Within TASK, AlVO4 in Cmcm (remark: doubtful) is found to have an effective mass of electrons of 2.57 mₑ.

Within GGA-PBEsol, SrVNO2 in Ima2 (remark: doubtful) is found to have an effective mass of electrons of 1.15 mₑ.

ordered NaAgBr1.5I0.5 in No. 123 was studied in GGA-PBEsol, where its effective mass of electrons equals 0.21 mₑ.

Al7P4As3 in No. 160 was studied in r2SCAN meta-GGA, where its effective mass of electrons equals 0.32 mₑ.

the lanthanum niobium selenide LaNbSe4 in No. 13 was studied in r2SCAN+D3(BJ), where its effective mass of electrons equals 1.11 mₑ.

Within AM05, the aluminum gallium selenide AlGaSe5 in No. 82 (remark: doubtful) is found to have an effective mass of electrons of 0.23 mₑ.

Within optB88-vdW, ordered Rb0.5Li0.5AgTe in No. 164 is found to have an effective mass of electrons of 0.11 mₑ.

AuP2 in P21/c was studied in GGA-PBEsol (remark: doubtful: the gap is so narrow that the bands may be inverted), where its effective mass of electrons equals 0.16 mₑ.

Within vdW-DF-cx, Rb3BiF6 in R3 is found to have an effective mass of electrons of 1.99 mₑ.

Within r2SCAN meta-GGA, Li2AgCl3 in Immm is found to have an effective mass of electrons of 0.46 mₑ.

Within HISS, ZnRb2Cl2Br2 in No. 139 is found to have an effective mass of electrons of 0.46 mₑ.

Zn3CaSSe3 in No. 156 was studied in r2SCAN meta-GGA, where its effective mass of electrons equals 0.17 mₑ.